First-principles data

FePd2O6, neutral Pd-on-Fe antisite in a sheet, 36-atom simulation cell / DFT (r2SCAN) (remark: doubtful: the cells may differ in a second way, such as a distortion that only some of them made, so their differences needn't come from the stated change) / largest host-atom relaxation distance 0.084 Å
monoclinic GaAl4B3P8 in Cm, neutral P-site vacancy (site 5 of 6), 32-atom simulation cell / DFT (r2SCAN) / largest host-atom relaxation distance 0.514 Å
trigonal SrMoF6 in P312, neutral Li interstitial, 24-atom simulation cell / DFT (r2SCAN) / largest host-atom relaxation distance 0.232 Å
NiGaSn in F-43m, neutral Sn interstitial, 24-atom cell / DFT (r2SCAN) / largest host-atom relaxation distance 2.946 Å